[GGA-PBEsol] α-cristobalite SiO2(101) with 4.9 single silanols per nm², band of the antisymmetric Hf-Cl stretch of Cl bonded to Hf (mixed with the torsion of OH bonded to Si; one mode per cell) at the reacting site before the step O-HfCl3* + N2H4 → O-HfCl2(NHNH2)* + HCl (earlier: HfCl4 binds at O-H and loses Cl as HCl), 1.6 nm² cell: d_avg of the bonds involved in the stretching mode = 2.369 Å
[r2SCAN+rVV10] Cl-covered Si(110), band of the symmetric Si-Cl stretch of Cl bonded to Si (one mode per cell) at the reacting site after the step SiCl2(g) + Cl* → SiCl3* (at a surface Si atom), 1.3 nm² cell (remark: the product may have lower forms): d_avg of the bonds involved in the stretching mode = 2.036 Å, bond-projected interatomic force constant in Cartesian coordinates = 15.1 eV/Å², assigned motion's contribution to the vibrational band = 74 %